wurtzite gallium mononitride [#186], N$_\text{i}$-Fe$_\text{Ga}$ pair, charge +2, spin 2, about C1 symmetry, nucleus: Fe with 5 N at 1.93 to 2.04 Å, part of the defect and with the most spin / PBEsol on HSE06 geometries (remark: transition-metal guests' couplings missed their lab check; may be spin-contaminated; the orbital term is left out, and may be large) / ⁵⁷Fe Fermi contact coupling: -5.59 MHz / ⁵⁷Fe dipolar hyperfine parameter A$_{dip}$ (A∥ = A$_{iso}$ + 2A_dip): 3.01 MHz